First-principles data

Task: estimate the r2SCAN+U result for K₂CoSnO₄ [#82].
Answer: magnetization 0.27 T

Q: What does r2SCAN give for RhAl₆Si₂ [#189]?
A: The reflectance (λ = 450 nm) is 70 %, the reflectance (λ = 550 nm) is 65 %, the reflectance (λ = 633 nm) is 63 % and the reflectance (λ = 650 nm) is 62 %.

Q: What does r2SCAN shifted to the HSE06 gap give for TlNiPaS₃ [#63]?
A: The long-wavelength index of refraction is 3.08, the ε∞ is 9.48, the n at 589 nm is 3.79, the long-wavelength birefringence is 0.661, the Δn at 589 nm is 1.220 and the photon energy at which the direct absorption coefficient reaches 1 μm⁻¹ is 1.57 eV.

Task: estimate the r2SCAN result for IrPd2Pt [P4mm].
Answer: density of states at the Fermi level 1.43 per eV per atom

Task: estimate the r2SCAN result for HfNiPdAl [#186].
Answer: EFG tensor eigenvalue Vzz for Hf -17.4 ×10²¹ V/m², η of the EFG at Hf 0.00, Hf quadrupolar coupling constant CQ (absolute value) 1422 MHz, position of the highest-frequency peak in the hafnium NQR spectrum 305 MHz, EFG tensor eigenvalue Vzz for Ni -3.02 ×10²¹ V/m² and η of the EFG at Ni 0.00

Q: What does r2SCAN give for Pd₅Ag₂Te [#107]?
A: The crystal density is 11 g/cc.

Q: What does r2SCAN give for Ca₂TeO₅ [#15]?
A: The electron DOS effective mass is 0.57 m_0, the CB effective density of states at 300 K is 1.1e+19 cm^-3, the energy separation between the two lowest conduction bands is 1.45 eV, the mh* is 1.8 m_0, the effective hole mass for density of states calculations is 2.4 m_0 and the effective valence band density of states (300 K) is 9.6e+19 cm^-3.

Task: estimate the r2SCAN result for KIF₂ [#166].
Answer: electron effective mass m* 0.88 m_0

Q: What does r2SCAN shifted to the HSE06 gap + SOC give for Sr₂PbI₆ [#12]?
A: The refractive index n for 589 nm light polarised at 35° to the c axis is 2.19, the index of refraction at 589 nm along a principal axis tilted 43° from a is 2.22 and the nb(589 nm) is 2.27.

Q: What does r2SCAN give for Ta₂Pd₈Ga [#71]?
A: The EFG tensor eigenvalue Vzz for Ta is -13.9 ×10²¹ V/m², the η of the EFG at Ta is 0.59, the Ta quadrupolar coupling constant CQ (absolute value) is 1064 MHz, the position of the highest-frequency peak in the tantalum NQR spectrum is 220 MHz, the EFG tensor eigenvalue Vzz for Ga is 5.13 ×10²¹ V/m² and the η of the EFG at Ga is 0.94.

Q: What does r2SCAN give for Sc₆NS₅ [#12]?
A: The EFG tensor eigenvalue Vzz for N is 0.13 ×10²¹ V/m², the η of the EFG at N is 0.31, the N quadrupolar coupling constant CQ (absolute value) is 0.065 MHz and the position of the highest-frequency peak in the nitrogen NQR spectrum is 0.054 MHz.

Task: estimate the r2SCAN result for Y3Ru2Ir [P4/mmm].
Answer: intraband plasma frequency 5.94 eV, square root of the mean-square Fermi velocity 7.30 ×10⁵ m/s, resistivity–mean free path product (ρλ) 10.6 ×10⁻¹⁶ Ω m², plasma frequency along the direction where it is lowest 5.85 eV, plasma frequency along the direction where it is highest 5.99 eV and ρλ along the most favorable axis 10.2 ×10⁻¹⁶ Ω m²

Task: estimate the r2SCAN result for Ta2CAs [R3m].
Answer: orbital-resolved DOS at EF for Ta 5d (eV⁻¹ per Ta atom) 0.65, orbital-resolved DOS at EF for C 2p (eV⁻¹ per C atom) 0.10, orbital-resolved DOS at EF for As 4s (eV⁻¹ per As atom) 0.026 and orbital-resolved DOS at EF for As 4p (eV⁻¹ per As atom) 0.16

Task: estimate the r2SCAN result for Ba₂Ag₅Ga₅ [#38].
Answer: elastic stiffness constant C11 87.0 GPa, elastic stiffness constant C12 41.0 GPa, elastic stiffness constant C13 41.4 GPa, elastic stiffness constant C22 82.1 GPa, elastic stiffness constant C23 44.6 GPa and elastic stiffness constant C33 92.4 GPa

Q: What does r2SCAN give for CaRh₂Ge [#194]?
A: The unscreened Drude plasma frequency ħω_p is 3.41 eV, the lowest of the three principal unscreened plasma energies is 2.30 eV, the energy of the lowest-lying plasmon is 11.01 eV, the quasi-static Q_LSPR (−ε1/ε2) at 633 nm is 0.27, the percentage of solar radiation absorbed by an opaque slab is 37 % and the visible light transmission (VLT) through a 10 nm film is 25 %.

Task: estimate the r2SCAN result for Ni₄Rh₅ [#139].
Answer: interband contribution to ε2 at 0.5 eV 179, interband contribution to ε2 at 0.75 eV 94, interband contribution to ε2 at 1 eV 63, interband contribution to ε2 at 1.25 eV 53, interband contribution to ε2 at 1.5 eV 42 and interband contribution to ε2 at 2 eV 30

Task: estimate the r2SCAN result for SrFe₂P₂ [#139].
Answer: average iron spin moment with its induced spin polarisation included 2.5 μ_B

Q: What does r2SCAN+rVV10 give for K₂Mg₂SbAs [#99]?
A: The Mg–As nearest-neighbor distance is 2.75 Å, the Mg–Sb nearest-neighbor distance is 2.87 Å, the K–As nearest-neighbor distance is 3.53 Å and the K–Sb nearest-neighbor distance is 3.54 Å.

Task: estimate the r2SCAN result for Y4NiIr3 [Pmmm].
Answer: formation energy -0.74 eV/atom

Task: estimate the r2SCAN result for Li₂CaMg₂Si₂ [#166].
Answer: theoretical band gap 0.05 eV

Task: estimate the HSE06 result for C₁₆H₁₉ClO₂S [#2].
Answer: theoretical band gap 4.10 eV

Task: estimate the HSE06 result for PrTbYb₂S₆ [#11] (remark: 4f moments left out).
Answer: max abs(m) in Yb atomic spheres 0.97 μ_B

Q: What does r2SCAN+rVV10 give for K₂Cd(SeCN)₄·2H₂O [#15]?
A: The electron m* at 12° relative to the c axis is 0.69 m_0, the electron mass parallel to the b-axis is 0.91 m_0 and the electron mass in a direction 12° away from the perpendicular to the b–c plane is 1.4 m_0.

Q: What does r2SCAN shifted to the HSE06 gap give for olivine-type LiScGeO₄?
A: The long-wavelength index of refraction is 1.81, the ε∞ is 3.29, the n at 589 nm is 1.84, the long-wavelength birefringence is 0.028, the Δn at 589 nm is 0.029 and the Vd is 46.